Computed values

In$_2$Al$_2$NAs$_3$ (Pmm2, #25), using the In$_2$Al$_2$NP$_3$ cell parameters / DFT-PBEsol / calculated band gap 0.00 eV
nevskite (BiSe), +4.5% shear deformation between [11$\bar{2}$0] and [0001] / DFT-r2SCAN / calculated band gap 0.00 eV
PbS (Amm2, #38), biaxially strained by +0.5% in the (001) plane / DFT-HSE06 / calculated band gap 0.74 eV [lab value: unstrained PbS (cubic, Fm-3m): band gap 0.41 eV (298 K)]
Cs$_2$NiBrCl$_5$ (I4mm, #107), +2.4% equibiaxial strain in (001), other strain components zero / sX-LDA / calculated band gap 1.41 eV